* hydroxylated (101) face of α-cristobalite SiO$_{2}$ with 4.9 OH nm⁻² present as single silanols, band of the O-H stretch of weakly hydrogen-bonded OH bonded to Si (the lower in wavenumber of 2 such; 3 modes per cell) at the reacting site before the step O-SiMe3* + WF6 → O-WF5* + SiMe3F (earlier: SiMe3(NMe2) binds at O-H and loses NMe2 as HNMe2), slab model with a cell area of 1.6 nm²: DFT-PBEsol (remark: such values missed their lab check in r2SCAN+rVV10) intensity-weighted centroid of the harmonic frequencies 3490 cm-1